DFT results

Formula, Symmetry, System, Theory, Remark, Result
magnesium zinc sulfide (MgZn3S4), I-42m, mobile electrons, r2SCAN with spin–orbit coupling, -, thermoelectric power (TEP) at 300 K with doping of 1e+18 per cubic centimetre -301 μV K⁻¹; thermoelectric power (TEP) at 300 K with doping of 1e+19 per cubic centimetre -126 μV K⁻¹; thermoelectric power (TEP) at 300 K with doping of 1e+20 per cubic centimetre -33 μV K⁻¹
MgGa2TiO6, R3, electrons, HSE06 with spin–orbit coupling, -, thermoelectric power (TEP) at 300 K with doping of 1e+18 per cubic centimetre -785 μV K⁻¹; thermoelectric power (TEP) at 300 K with doping of 1e+19 per cubic centimetre -587 μV K⁻¹; thermoelectric power (TEP) at 300 K with doping of 1e+20 per cubic centimetre -389 μV K⁻¹; thermoelectric power (TEP) at 300 K with doping of 1e+21 per cubic centimetre -197 μV K⁻¹
copper gallium iodide (CuGaI4), I-4, hole carriers, HSE06 with spin–orbit coupling, -, thermoelectric power (TEP) at 300 K with doping of 1e+18 per cubic centimetre 530 μV K⁻¹; thermoelectric power (TEP) at 300 K with doping of 1e+19 per cubic centimetre 337 μV K⁻¹; thermoelectric power (TEP) at 300 K with doping of 1e+20 per cubic centimetre 168 μV K⁻¹; thermoelectric power (TEP) at 300 K with doping of 1e+21 per cubic centimetre 51 μV K⁻¹
Pd3P2S8, P-3m1, hole carriers, r2SCAN with spin–orbit coupling, -, thermoelectric power (TEP) at 300 K with doping of 1e+18 per cubic centimetre 561 μV K⁻¹; thermoelectric power (TEP) at 300 K with doping of 1e+19 per cubic centimetre 365 μV K⁻¹; thermoelectric power (TEP) at 300 K with doping of 1e+20 per cubic centimetre 188 μV K⁻¹; thermoelectric power (TEP) at 300 K with doping of 1e+21 per cubic centimetre 78 μV K⁻¹
strontium lanthanum oxide (Sr2La2O5), Cmce, mobile electrons, r2SCAN with spin–orbit coupling, -, thermoelectric power (TEP) at 300 K with doping of 1e+18 per cubic centimetre -560 μV K⁻¹; thermoelectric power (TEP) at 300 K with doping of 1e+19 per cubic centimetre -363 μV K⁻¹; thermoelectric power (TEP) at 300 K with doping of 1e+20 per cubic centimetre -176 μV K⁻¹; thermoelectric power (TEP) at 300 K with doping of 1e+21 per cubic centimetre -44 μV K⁻¹
Ca2Ga2SiO6(OH)2, I-42m, mobile electrons, r2SCAN with spin–orbit coupling, -, thermoelectric power (TEP) at 300 K with doping of 1e+18 per cubic centimetre -394 μV K⁻¹; thermoelectric power (TEP) at 300 K with doping of 1e+19 per cubic centimetre -204 μV K⁻¹; thermoelectric power (TEP) at 300 K with doping of 1e+20 per cubic centimetre -64 μV K⁻¹
scandium tungsten oxide (Sc2WO6), P321, mobile electrons, HSE06 with spin–orbit coupling, -, thermoelectric power (TEP) at 300 K with doping of 1e+18 per cubic centimetre -587 μV K⁻¹; thermoelectric power (TEP) at 300 K with doping of 1e+19 per cubic centimetre -389 μV K⁻¹; thermoelectric power (TEP) at 300 K with doping of 1e+20 per cubic centimetre -195 μV K⁻¹; thermoelectric power (TEP) at 300 K with doping of 1e+21 per cubic centimetre -33 μV K⁻¹
In5SnSb3Te, P1, mobile electrons, HSE06 with spin–orbit coupling, -, thermoelectric power (TEP) at 300 K with doping of 1e+18 per cubic centimetre -68 μV K⁻¹; thermoelectric power (TEP) at 300 K with doping of 1e+19 per cubic centimetre -29 μV K⁻¹
copper niobium oxide (CuNbO3), P21/c, mobile electrons, r2SCAN with spin–orbit coupling, "The undoped crystal's own electrons and holes change the coefficient by 10 μV/K or more up to 10¹⁸ per cm³ at 600 K and up to 10¹⁹ at 900 K, and the second set's often at heavier doping and lower temperature too. Those values hang on the gap, and on giving electrons and holes the same relaxation time. r2SCAN usually makes a gap too narrow. HSE06 gives these bands a gap of 1.80 eV", thermoelectric power (TEP) at 300 K with doping of 1e+18 per cubic centimetre -553 μV K⁻¹; thermoelectric power (TEP) at 300 K with doping of 1e+19 per cubic centimetre -356 μV K⁻¹; thermoelectric power (TEP) at 300 K with doping of 1e+20 per cubic centimetre -176 μV K⁻¹; thermoelectric power (TEP) at 300 K with doping of 1e+21 per cubic centimetre -82 μV K⁻¹
Li4Sr3Si2N6, C2/m, hole carriers, r2SCAN with spin–orbit coupling, -, thermoelectric power (TEP) at 300 K with doping of 1e+18 per cubic centimetre 585 μV K⁻¹; thermoelectric power (TEP) at 300 K with doping of 1e+19 per cubic centimetre 387 μV K⁻¹; thermoelectric power (TEP) at 300 K with doping of 1e+20 per cubic centimetre 194 μV K⁻¹; thermoelectric power (TEP) at 300 K with doping of 1e+21 per cubic centimetre 47 μV K⁻¹
SrZnOSe, P63mc, mobile electrons, r2SCAN with spin–orbit coupling, -, thermoelectric power (TEP) at 300 K with doping of 1e+18 per cubic centimetre -305 μV K⁻¹; thermoelectric power (TEP) at 300 K with doping of 1e+19 per cubic centimetre -130 μV K⁻¹; thermoelectric power (TEP) at 300 K with doping of 1e+20 per cubic centimetre -36 μV K⁻¹
calcium palladium germanide (Ca2Pd2Ge), Fdd2, hole carriers, r2SCAN with spin–orbit coupling, "The undoped crystal's own electrons and holes change the coefficient by 10 μV/K or more up to 10²⁰ per cm³ at 300 K, up to 10²¹ at 600 K and up to 10²¹ at 900 K, and the second set's often at heavier doping and lower temperature too. Those values, of which some even have their sign reversed, hang on the overlap, and on giving electrons and holes the same relaxation time. HSE06 gives these bands no gap", thermoelectric power (TEP) at 300 K with doping of 1e+18 per cubic centimetre -12 μV K⁻¹; thermoelectric power (TEP) at 300 K with doping of 1e+19 per cubic centimetre -12 μV K⁻¹; thermoelectric power (TEP) at 300 K with doping of 1e+20 per cubic centimetre -9 μV K⁻¹; thermoelectric power (TEP) at 300 K with doping of 1e+21 per cubic centimetre 21 μV K⁻¹